First-principles data

## bcc In
GGA-PBE results
a-axis length: 3.815 Å
ρ$_{calc}$: 6.868 g/cm3
average nearest-neighbor distance ⟨d$_{NN}$⟩: 3.304 Å
shortest nearest-neighbor distance: 3.304 Å
experimental value: In (face-centred tetragonal, I4/mmm): density = 7.3 g/cm³ (293 K)

## TaLi$_2$SbO$_6$ (11-20) (space group No. 148), 7.8 Å thin film
GGA-PBE results
γ$_{surf}$: 1.29 J m⁻²

## PdSbTe (space group P213), (001) surface, 13.3 Å film
PET-MAD-S 1.6 (machine-learned potential) results
γ$_{surf}$: 0.39 J m⁻²

## sodium aluminum silicide NaAlSi, (100) film, thickness ≈ 8 Å
r²SCAN results
ionization potential (IP): 3.38 eV

## α-Si$_3$N$_4$, S substitutional on N (S$_\text{N}$) (site 1 of 4), 1 of 16 replaced
GGA-PBE results
a-axis length: 8.011 Å
c-axis lattice parameter: 5.743 Å
mean dopant–neighbour distance over the 3 closest atoms: 2.099 Å
per-atom volume change ΔV/V$_0$: 5.002 %

## AlB$_2$P$_3$ (space group No. 119)
RPBE results
remark: doubtful
electron effective mass: 0.36 m_0

## Ni3Al4 (space group P-1), neutral Ni-on-Al antisite (site 2 of 2), 35-atom cell, Al-rich
GGA-PBE results
ΔE$_f$: 2.42 eV

## YInAlGaO6 (space group R3), Sn substituting for In, 1 in 4
GGA-PBE results
remark: doubtful
total spin magnetic moment of the cell: 0.926 Bohr magnetons

## Mo4S7Se (space group P3m1), In substituting for Mo (site 3 of 4), 1 in 16
PBE+D3(BJ) results
a-axis length: 3.181 Å
c-axis lattice parameter: 24.32 Å
mean dopant–neighbour distance over the 6 closest atoms: 2.613 Å
per-atom volume change ΔV/V$_0$: 1.233 %

## cubic PdSe$_2$, Te substitutional on Se (Te$_\text{Se}$), 1 of 16 replaced
LDA results
remark: doubtful: it includes the strain energy of another functional's geometry
ΔE$_{sub}$: 0.07 eV

## GeSiO4 (space group Cc), (010) surface, 4.4 Å film
HSE06@PBE results
calculated smallest direct gap: 6.224 eV

## Co$_4$GeSi$_3$ (space group No. 146), Cu substitutional on Co (Cu$_\text{Co}$) (next to 6 Co, 1 Ge and 6 Si), 1 of 16 replaced
GGA-PBE results
remark: doubtful: it includes the strain energy of another functional's geometry
ΔE$_{sub}$: 1.32 eV

## chalcopyrite GaAgS$_2$, neutral Ga vacancy (V$_\text{Ga}$), supercell of 32 atoms
GGA-PBE results
calculated largest eigenvalue gap in the neighborhood of the Fermi level: 1.065 eV
calculated ε(lowest unoccupied) − ε(highest occupied): 0.000 eV
experimental value: undoped GaAgS2 (chalcopyrite, I-42d): band gap = 2.73 eV (300 K)

## BaNCSCl (010) (space group No. 11), 11.4 Å thin film
GGA-PBE results
calculated smallest direct gap: 3.985 eV

## SiC (space group No. 160), neutral C vacancy (V$_\text{C}$), -1% biaxial strain in the (111) plane, 54-atom supercell
LDA results
remark: doubtful: the moment doesn't fit the electron count, so bands are partly filled on this k-mesh
total spin magnetic moment of the cell: 1.774 Bohr magnetons
largest local magnetic moment (spin contribution): 0.285 Bohr magnetons

## Co$_2$GeSi (100) (space group No. 4), 4.5 Å thin film
GGA-PBEsol results
remark: doubtful: it includes the strain energy of another functional's geometry
γ$_{surf}$: 1.74 J m⁻²